r2SCAN+rVV10 gives K2OsO2Br4 in I4/mmm a field gradient Vzz (Os) of -76.3 ×10²¹ V/m² and a field gradient's asymmetry (Os) of 0.00.